Task: estimate the r²SCAN+rVV10 result for Mn2GeTaSe6 (P3m1).
Answer: ΔEf -0.65 eV per atom